BaZn2Al5 (Immm), (100) slab, 6.3 Å film
functional: r²SCAN
average distance from each atom to its closest neighbor: 2.673 angstrom
separation of the film's two opposite outermost atomic planes: 4.760 angstrom
minimum distance between any two atoms: 2.505 angstrom

V2CS2 (P-3m1), sheet, 1 layer
functional: r2SCAN+D3(BJ)
average distance from each atom to its closest neighbor: 2.181 angstrom
thickness between the outermost atoms: 5.297 angstrom
cell parameter a: 3.045 angstrom

Ga3Al2P3Sb2 (Imm2), (100) slab, 4.0 Å film
functional: HSE
average distance from each atom to its closest neighbor: 2.360 angstrom
separation of the film's two opposite outermost atomic planes: 3.016 angstrom
minimum distance between any two atoms: 2.287 angstrom

Pd2InAl (P4/mmm), (110) surface, 17.3 Å film
functional: r²SCAN
average distance from each atom to its closest neighbor: 2.640 angstrom
separation of the film's two opposite outermost atomic planes: 15.65 angstrom
minimum distance between any two atoms: 2.514 angstrom

BaIrRhCu (R3m), (11-20) slab, 4.3 Å film
functional: GGA-PBEsol
average distance from each atom to its closest neighbor: 2.573 angstrom
separation of the film's two opposite outermost atomic planes: 2.441 angstrom
minimum distance between any two atoms: 2.391 angstrom

Pt2NiIn4 (R-3m), (10-11) surface, 10.9 Å film
functional: r²SCAN
average distance from each atom to its closest neighbor: 2.629 angstrom
separation of the film's two opposite outermost atomic planes: 9.160 angstrom
minimum distance between any two atoms: 2.533 angstrom

SrRuGa, (101) film, about 8 Å thick (on the ordered crystal's own axes), with Al for the outermost Ga
functional: GGA-PBEsol
average distance from each atom to its closest neighbor: 2.614 angstrom
thickness between the outermost atoms: 6.605 angstrom
substituent–host nearest-neighbor distance in the film: 2.454 angstrom

V6W5Mo (Immm), (001) slab, 12.9 Å film
functional: r²SCAN
average distance from each atom to its closest neighbor: 2.612 angstrom
separation of the film's two opposite outermost atomic planes: 10.78 angstrom
minimum distance between any two atoms: 2.568 angstrom